{"compound": "an O vacancy in a stack of monoclinic HfO2(010) between TiN(001) electrodes", "system": "4.2 Å from the electrode's outer plane at interface 2, in the monoclinic HfO2, at a site bonded to 3 Hf, 9.4×10¹³ per cm²", "method": "LAK", "remark": "one site in one model; includes another atom's leaving its site; not checked against measurements", "formation energy with the electron reservoir at the electrode Fermi level and O2 molecules as the atomic reservoir [eV]": 6.33, "ΔE for O scavenging from this site into an inner N site of the electrode, displaced N towards or into the interface (negative if favourable) [eV]": 6.59, "reaction energy for O scavenging from this site by an existing N vacancy in the electrode (negative = exothermic) [eV]": 1.89, "E(O moved to nearer interface) − E(O at this site) [eV]": 0.81}